At the r2SCAN, with a whole hole level, Lu<sub>2</sub>CI<sub>2</sub> [R-3m] (element: C, hole: whole) shows a first inflection point of the C K-edge with a full core hole of 284.6 eV, a position of the lowest-energy peak in the carbon K-edge X-ray absorption spectrum calculated with a full 1s core hole of 285.1 eV, a X-ray absorption cross section at the first maximum of the carbon K edge in the full-core-hole approximation of 2.796 Mb and a C K-edge XANES main peak position with a full core hole of 287.9 eV.